Relaxed structures from a DFT study of N on As's site at the perfect screw dislocation in GaAs (F-43m)

They can include metastable forms and reference structures, such as a clean host or a free molecule. Learned potentials proposed many of the starting structures, and made any amorphous part.

The defect in the dipole's cell (As287Ga288N, charge -1, net moment 1 μB), relaxed in r2SCAN:
576
Lattice="21.2493 -19.6576 2.0034 20.655 19.6576 -2.0062 0 0 16.0337" pbc="T T T"
Ga 30.111 10.223 -0.976
As 13.841 9.358 -0.754
As 27.784 9.447 -0.763
Ga 13.839 6.902 -0.683
As 25.476 6.171 -0.574
Ga 16.157 10.184 -0.598
Ga 23.129 10.257 -0.572
As 16.154 12.637 -0.559
Ga 25.433 13.554 -0.596
As 18.515 6.122 -0.509
Ga 20.826 6.962 -0.493
As 20.815 9.418 -0.532
As 23.118 12.715 -0.508
Ga 18.462 13.476 -0.47
Ga 18.546 3.67 -0.367
As 18.436 15.929 -0.321
Ga 20.733 16.783 -0.292
Ga 40.699 0.396 0.027
As 20.645 19.232 -0.029
Ga 5.783 0.484 0.113
As 25.706 -3.656 0.376
Ga 14.124 -2.956 0.379
Ga 30.325 0.296 0.378
As 5.685 2.925 0.384
Ga 35.913 3.546 0.449
Ga 28.013 -2.803 0.454
As 33.604 2.637 0.621
Ga 8.001 3.701 0.617
As 11.855 -3.885 0.691
As 8.009 6.168 0.728
As 30.42 -6.914 0.828
Ga 11.813 -6.302 0.771
Ga 31.291 6.933 0.897
As 10.337 9.412 0.974
As 31.293 9.397 0.978
As 9.462 -6.976 1.117
Ga 10.329 6.951 1.056
Ga 32.722 -6.093 1.2
Ga 28.996 3.745 1.22
As 28.958 6.189 1.183
Ga 12.668 10.187 1.206
As 32.712 -3.619 1.276
As 12.728 2.786 1.326
Ga 26.622 10.272 1.281
As 15.019 6.093 1.367
Ga 24.31 6.991 1.436
As 17.327 9.378 1.423
As 24.301 9.449 1.415
As 26.619 12.736 1.359
Ga 14.987 13.444 1.439
Ga 7.041 -2.769 1.527
Ga 15.033 3.636 1.514
As 21.996 6.153 1.518
Ga 17.335 6.922 1.471
Ga 19.64 10.215 1.473
As 19.629 12.67 1.527
Ga 21.937 13.513 1.522
As 4.74 -3.642 1.585
Ga 35.033 -2.925 1.628
As 26.682 2.894 1.557
As 10.712 -0.568 1.659
As 19.716 2.849 1.673
Ga 22.021 3.696 1.653
As 21.9 15.966 1.682
As 34.889 -0.484 1.942
Ga 12.946 0.37 1.914
Ga 26.69 0.426 1.857
As 17.508 -0.452 2.018
As 24.398 -0.395 1.958
Ga 2.269 0.436 2.006
Ga 19.805 0.401 1.958
Ga 37.2 0.365 2.027
As 6.954 -0.333 2.096
As 19.993 -16.811 2.297
Ga 22.297 -15.957 2.309
As 22.205 -3.692 2.28
Ga 17.574 -2.905 2.269
Ga 24.51 -2.835 2.314
As 22.279 -13.502 2.444
As 19.925 -6.994 2.437
Ga 22.238 -6.146 2.438
As 15.272 -3.754 2.4
As 37.157 2.806 2.396
Ga 4.528 3.73 2.406
Ga 17.602 -12.77 2.494
Ga 24.592 -12.66 2.515
As 17.612 -10.303 2.542
As 24.595 -10.202 2.543
Ga 19.927 -9.454 2.489
Ga 15.281 -6.21 2.536
As 15.286 -13.627 2.596
As 26.92 -6.899 2.599
As 29.286 -3.617 2.597
Ga 10.613 -2.915 2.611
Ga 26.91 -9.353 2.674
As 9.174 3.014 2.719
Ga 32.469 3.616 2.722
Ga 12.966 -9.487 2.758
As 12.971 -7.034 2.771
Ga 29.252 -6.079 2.777
As 32.473 6.088 2.836
Ga 30.056 0.59 2.923
Ga 30.116 10.239 3.031
Ga 9.073 0.609 3.067
As 11.523 6.112 3.131
As 33.922 -7.022 3.195
Ga 8.292 -6.104 3.185
As 30.123 2.999 3.237
Ga 11.524 3.645 3.225
Ga 27.796 6.984 3.237
Ga 31.6 -2.898 3.348
Ga 13.844 6.917 3.331
As 13.836 9.375 3.26
As 27.791 9.447 3.25
As 8.316 -3.631 3.361
As 25.476 6.179 3.431
Ga 16.157 10.184 3.414
Ga 23.125 10.25 3.436
Ga 25.429 13.546 3.405
Ga 25.501 3.723 3.541
As 18.506 6.112 3.5
Ga 20.82 6.955 3.513
As 20.81 9.411 3.476
As 16.152 12.637 3.455
As 23.115 12.706 3.499
Ga 18.461 13.479 3.542
As 36.237 -3.766 3.591
Ga 3.543 -2.835 3.649
As 16.218 2.815 3.582
Ga 18.533 3.656 3.642
Ga 38.528 -2.91 3.71
As 23.193 2.885 3.673
As 18.435 15.933 3.696
Ga 20.732 16.788 3.725
As 27.927 -0.337 3.883
Ga 23.261 0.436 3.935
As 38.451 -0.459 3.964
As 3.38 -0.395 3.992
As 20.976 -0.425 3.981
Ga 16.268 0.374 3.961
Ga 40.739 0.397 4.012
As 20.636 19.237 4.002
As 13.939 -0.481 4.065
Ga 33.91 0.345 4.083
Ga 5.648 0.439 4.076
As 23.473 -16.773 4.288
Ga 18.81 -16.005 4.332
As 18.741 -3.728 4.287
Ga 21.042 -2.874 4.253
As 31.672 -0.571 4.35
Ga 18.764 -6.183 4.435
As 25.701 -3.639 4.381
Ga 14.081 -2.927 4.386
Ga 28.009 -2.771 4.433
As 5.705 2.907 4.394
As 18.795 -13.548 4.476
As 25.759 -13.474 4.526
Ga 21.106 -12.701 4.456
As 21.104 -10.244 4.496
Ga 23.419 -9.401 4.53
As 16.455 -7.026 4.525
As 23.414 -6.943 4.469
Ga 35.976 3.623 4.463
Ga 14.137 -12.775 4.641
Ga 16.455 -9.483 4.562
Ga 25.731 -6.097 4.556
As 33.675 2.774 4.635
Ga 28.073 -12.651 4.695
As 14.145 -10.32 4.711
As 28.078 -10.2 4.701
As 11.747 -3.664 4.677
Ga 7.994 3.834 4.678
As 30.417 -6.967 4.845
Ga 11.762 -6.151 4.771
As 7.986 6.255 4.754
Ga 30.405 -9.419 4.93
Ga 31.287 6.933 4.899
As 10.34 9.411 4.989
As 31.291 9.396 4.981
As 9.454 -6.952 5.132
Ga 10.333 6.957 5.066
Ga 32.77 -6.297 5.199
As 28.959 6.175 5.22
Ga 12.672 10.172 5.248
As 32.812 -3.884 5.275
Ga 28.951 3.716 5.304
Ga 26.611 10.278 5.283
As 12.721 2.739 5.367
As 15.011 6.082 5.382
Ga 24.305 6.986 5.445
As 17.326 9.372 5.433
As 24.297 9.444 5.422
As 26.605 12.733 5.368
Ga 7.059 -2.81 5.503
Ga 15.03 3.615 5.536
As 21.992 6.153 5.524
Ga 17.331 6.914 5.483
Ga 19.641 10.214 5.483
As 19.631 12.671 5.537
Ga 14.988 13.439 5.458
Ga 21.943 13.516 5.53
As 4.745 -3.657 5.586
Ga 35.08 -2.963 5.605
As 26.642 2.922 5.57
Ga 9.036 0.557 5.676
As 19.715 2.849 5.677
Ga 22.02 3.698 5.656
As 21.911 15.973 5.691
Ga 26.725 0.479 5.83
Ga 19.791 0.399 5.931
As 17.505 -0.46 5.963
As 35.137 -0.516 5.97
As 6.826 -0.389 6.029
As 24.425 -0.383 5.972
Ga 37.376 0.368 6.038
Ga 12.854 0.332 6.13
Ga 2.273 0.436 6.055
As 20 -16.812 6.299
Ga 22.301 -15.963 6.312
As 22.211 -3.684 6.294
Ga 17.566 -2.909 6.263
Ga 24.516 -2.827 6.327
As 22.282 -13.507 6.45
As 15.266 -3.761 6.38
As 37.191 2.805 6.396
Ga 4.525 3.729 6.389
Ga 17.625 -12.739 6.505
Ga 24.593 -12.664 6.524
Ga 19.936 -9.441 6.501
As 19.929 -6.984 6.451
Ga 15.28 -6.217 6.531
Ga 22.241 -6.14 6.45
As 15.313 -13.574 6.613
As 17.623 -10.281 6.555
As 24.588 -10.21 6.55
As 26.902 -6.93 6.601
As 29.225 -3.661 6.578
Ga 12.963 -9.487 6.731
Ga 26.907 -9.386 6.676
As 12.963 -7.03 6.718
As 9.168 2.873 6.654
Ga 29.225 -6.116 6.775
Ga 10.612 -3.015 6.824
Ga 32.447 3.631 6.762
As 32.462 6.099 6.846
As 31.653 -0.605 6.92
Ga 30.112 10.23 7.04
As 10.697 -0.588 7.081
As 11.507 6.109 7.139
Ga 8.272 -6.111 7.205
Ga 31.563 -3.033 7.156
Ga 11.479 3.646 7.203
Ga 27.774 7.024 7.234
As 33.925 -7.043 7.261
As 30.115 2.906 7.286
Ga 13.837 6.904 7.346
As 13.836 9.361 7.288
As 27.779 9.469 7.253
As 8.274 -3.652 7.401
As 25.469 6.181 7.443
Ga 16.157 10.179 7.425
Ga 23.132 10.255 7.445
Ga 25.435 13.55 7.421
As 18.517 6.121 7.511
Ga 20.83 6.959 7.525
As 20.817 9.416 7.487
As 16.152 12.631 7.468
As 23.119 12.713 7.511
As 36.226 -3.769 7.614
As 16.246 2.818 7.598
Ga 25.485 3.725 7.583
Ga 18.46 13.476 7.553
Ga 38.52 -2.913 7.728
Ga 3.559 -2.828 7.655
As 23.179 2.887 7.684
Ga 18.549 3.668 7.653
As 18.433 15.929 7.708
Ga 20.731 16.783 7.732
As 27.746 -0.413 7.933
Ga 33.799 0.308 7.896
Ga 23.224 0.436 7.929
As 38.455 -0.467 8.034
As 3.474 -0.383 8.016
As 20.931 -0.422 7.982
Ga 16.437 0.381 7.966
As 20.635 19.231 8.014
As 14.193 -0.503 8.054
Ga 40.731 0.397 8.052
Ga 5.779 0.484 8.135
Ga 29.934 0.594 8.177
As 23.469 -16.77 8.302
Ga 18.831 -15.995 8.342
As 18.727 -3.721 8.294
Ga 21.03 -2.871 8.26
Ga 18.755 -6.177 8.445
As 25.695 -3.66 8.39
Ga 14.127 -2.954 8.396
As 5.684 2.925 8.404
As 18.806 -13.541 8.483
As 25.761 -13.473 8.538
Ga 21.115 -12.699 8.463
As 21.107 -10.244 8.504
Ga 23.42 -9.404 8.54
As 16.443 -7.016 8.536
As 23.41 -6.95 8.479
Ga 28.014 -2.832 8.483
Ga 35.973 3.598 8.453
Ga 16.448 -9.475 8.574
Ga 25.725 -6.113 8.565
As 33.665 2.726 8.617
Ga 8 3.703 8.637
Ga 14.131 -12.752 8.654
Ga 28.069 -12.63 8.74
As 14.127 -10.287 8.72
As 28.075 -10.183 8.727
As 11.857 -3.882 8.708
As 8.008 6.17 8.75
As 30.405 -6.953 8.85
Ga 11.815 -6.299 8.787
Ga 30.408 -9.41 8.943
Ga 31.293 6.948 8.917
As 10.334 9.417 9.002
As 31.295 9.409 8.995
As 9.464 -6.97 9.133
Ga 10.329 6.954 9.079
Ga 32.726 -6.182 9.205
As 28.942 6.26 9.215
Ga 12.657 10.216 9.247
As 32.727 -3.725 9.256
As 12.729 2.787 9.345
Ga 28.951 3.841 9.283
Ga 26.623 10.273 9.308
As 15.02 6.095 9.391
As 17.328 9.378 9.445
As 24.302 9.449 9.435
As 26.621 12.736 9.38
Ga 7.041 -2.77 9.546
Ga 15.034 3.637 9.535
As 21.999 6.151 9.539
Ga 17.337 6.923 9.491
Ga 24.312 6.992 9.46
Ga 19.641 10.215 9.492
As 19.628 12.67 9.548
Ga 14.974 13.455 9.456
Ga 21.937 13.512 9.541
As 4.742 -3.645 9.604
Ga 35.037 -2.933 9.605
As 26.666 2.905 9.573
As 10.714 -0.567 9.676
As 19.719 2.849 9.695
Ga 22.025 3.695 9.679
As 21.898 15.965 9.703
As 34.898 -0.495 9.948
Ga 12.949 0.371 9.932
Ga 26.597 0.437 9.895
As 17.512 -0.452 10.039
As 24.333 -0.399 9.985
Ga 2.262 0.436 10.036
Ga 19.809 0.402 9.987
Ga 37.212 0.36 10.037
As 6.955 -0.333 10.115
As 20.003 -16.81 10.315
Ga 22.304 -15.955 10.328
As 22.204 -3.692 10.298
Ga 17.576 -2.904 10.288
Ga 24.509 -2.838 10.337
As 15.274 -3.752 10.418
As 37.16 2.804 10.411
Ga 4.528 3.735 10.427
As 22.281 -13.501 10.462
Ga 17.621 -12.749 10.51
Ga 24.592 -12.661 10.533
Ga 19.934 -9.446 10.508
As 19.926 -6.989 10.456
Ga 22.238 -6.144 10.459
As 15.307 -13.591 10.609
As 17.62 -10.289 10.559
As 24.592 -10.204 10.561
As 26.907 -6.907 10.615
Ga 15.283 -6.207 10.554
As 29.257 -3.639 10.604
Ga 10.615 -2.914 10.628
Ga 26.904 -9.358 10.691
As 9.175 3.016 10.738
Ga 12.969 -9.48 10.775
As 12.973 -7.029 10.789
Ga 29.235 -6.093 10.789
Ga 30.006 0.622 10.758
Ga 32.479 3.625 10.751
As 32.478 6.094 10.849
Ga 9.075 0.61 11.083
Ga 30.118 10.239 11.055
Ga 8.293 -6.103 11.204
Ga 31.576 -2.91 11.244
As 30.131 3.002 11.221
Ga 11.525 3.647 11.244
As 11.523 6.116 11.15
As 33.896 -6.981 11.26
Ga 27.796 6.99 11.291
As 13.832 9.391 11.286
As 27.791 9.451 11.284
As 8.318 -3.631 11.379
Ga 13.842 6.928 11.351
Ga 16.154 10.197 11.431
Ga 25.43 13.545 11.424
As 18.509 6.111 11.518
As 25.477 6.179 11.458
Ga 20.822 6.954 11.532
As 20.812 9.41 11.494
Ga 23.127 10.249 11.455
As 16.143 12.65 11.473
As 23.116 12.705 11.517
As 36.207 -3.755 11.604
As 16.222 2.811 11.599
Ga 25.509 3.722 11.577
Ga 18.454 13.484 11.558
Ga 38.501 -2.904 11.729
Ga 3.543 -2.837 11.668
As 23.2 2.884 11.701
Ga 18.535 3.655 11.662
As 18.419 15.938 11.713
Ga 20.719 16.788 11.741
As 27.925 -0.321 11.847
As 31.599 -0.615 11.985
As 38.387 -0.458 12.02
As 3.382 -0.396 12.014
As 20.982 -0.423 12.016
Ga 16.271 0.372 11.981
Ga 23.269 0.435 11.992
Ga 40.693 0.395 12.05
As 20.622 19.237 12.021
As 13.941 -0.482 12.084
Ga 33.805 0.328 12.086
Ga 5.649 0.441 12.095
As 23.473 -16.771 12.311
As 18.744 -3.727 12.306
Ga 21.046 -2.873 12.276
Ga 18.813 -16.005 12.35
As 25.721 -3.623 12.396
Ga 14.082 -2.928 12.404
As 5.707 2.91 12.412
As 18.798 -13.546 12.493
As 25.762 -13.467 12.545
Ga 21.11 -12.698 12.476
As 21.108 -10.24 12.514
Ga 23.424 -9.393 12.55
As 16.456 -7.024 12.544
As 23.423 -6.935 12.488
Ga 18.765 -6.182 12.455
Ga 28.036 -2.742 12.467
Ga 35.956 3.609 12.478
Ga 16.458 -9.48 12.581
Ga 25.741 -6.08 12.578
Ga 14.143 -12.77 12.659
Ga 28.076 -12.639 12.715
As 14.147 -10.316 12.729
As 28.082 -10.184 12.719
As 11.748 -3.665 12.695
As 33.656 2.759 12.659
Ga 7.996 3.84 12.695
Ga 11.763 -6.152 12.79
As 7.989 6.263 12.771
As 30.416 -6.929 12.863
Ga 31.289 6.918 12.925
Ga 30.406 -9.387 12.953
As 10.341 9.43 13.005
As 31.292 9.385 13
Ga 10.335 6.971 13.082
As 9.455 -6.952 13.152
As 28.978 6.118 13.246
Ga 32.734 -6.152 13.254
As 32.712 -3.705 13.345
Ga 12.662 10.219 13.261
Ga 26.612 10.279 13.311
As 12.721 2.737 13.382
Ga 29.002 3.632 13.369
As 15.014 6.078 13.392
As 17.326 9.376 13.446
As 24.298 9.443 13.443
As 26.605 12.733 13.39
Ga 7.061 -2.811 13.519
Ga 15.03 3.612 13.549
As 21.992 6.152 13.544
Ga 17.331 6.917 13.497
Ga 24.306 6.985 13.469
Ga 19.641 10.216 13.497
As 19.631 12.673 13.549
Ga 14.978 13.467 13.474
Ga 21.942 13.517 13.544
As 4.747 -3.658 13.603
Ga 35.028 -2.945 13.61
As 26.666 2.908 13.596
Ga 9.039 0.558 13.69
As 19.718 2.848 13.697
Ga 22.024 3.698 13.679
As 21.91 15.973 13.701
Ga 26.828 0.467 13.888
As 17.507 -0.462 13.984
As 34.949 -0.523 14.04
As 6.831 -0.389 14.044
As 24.494 -0.377 14.007
Ga 19.792 0.398 13.96
Ga 12.852 0.33 14.146
Ga 37.226 0.35 14.089
Ga 2.264 0.438 14.071
As 19.989 -16.812 14.323
Ga 22.296 -15.96 14.333
As 22.222 -3.68 14.313
Ga 17.566 -2.911 14.282
Ga 24.531 -2.821 14.345
As 15.266 -3.764 14.398
As 37.154 2.793 14.423
Ga 4.525 3.734 14.405
As 22.286 -13.501 14.469
Ga 17.62 -12.745 14.522
Ga 24.6 -12.649 14.542
Ga 19.935 -9.441 14.519
As 19.933 -6.983 14.469
Ga 15.279 -6.219 14.549
Ga 22.246 -6.136 14.468
As 15.308 -13.585 14.629
As 17.622 -10.285 14.573
As 24.606 -10.189 14.568
As 26.948 -6.873 14.618
As 29.32 -3.508 14.603
Ga 26.929 -9.342 14.693
As 12.962 -7.035 14.737
As 9.17 2.873 14.668
Ga 12.962 -9.493 14.751
Ga 29.279 -5.996 14.79
Ga 10.611 -3.016 14.841
Ga 32.419 3.603 14.806
As 32.464 6.077 14.868
As 10.696 -0.589 15.098
As 11.508 6.109 15.15
Ga 8.271 -6.112 15.224
Ga 11.48 3.646 15.217
As 33.906 -6.983 15.281
Ga 31.615 -2.514 15.259
As 30.174 2.692 15.314
Ga 27.791 6.994 15.251
As 8.274 -3.653 15.418
As 36.196 -3.744 15.631
As 16.245 2.816 15.613
Ga 25.499 3.713 15.603
Ga 38.494 -2.911 15.745
Ga 3.558 -2.827 15.668
N 31.781 -0.668 15.674
As 23.187 2.883 15.701
Ga 23.257 0.431 15.949
As 38.413 -0.464 16.043
As 3.479 -0.382 16.023
As 20.953 -0.42 16.001
As 27.962 -0.385 15.977
Ga 33.478 0.118 16.007
Ga 16.431 0.38 15.982
As 14.189 -0.505 16.07
As 23.468 -16.768 16.319
As 18.729 -3.722 16.311
Ga 21.034 -2.869 16.275
Ga 18.804 -16.008 16.364
As 18.795 -13.552 16.501
Ga 21.107 -12.704 16.481
As 21.107 -10.248 16.52
As 23.42 -6.947 16.494
Ga 18.755 -6.179 16.461
As 25.765 -13.466 16.554
Ga 16.444 -9.48 16.591
Ga 23.422 -9.402 16.556
As 16.443 -7.02 16.553
Ga 25.737 -6.105 16.58
Ga 14.126 -12.767 16.675
As 14.126 -10.298 16.739
As 28.083 -10.166 16.742
Ga 28.072 -12.618 16.755
Ga 30.414 -9.38 16.955
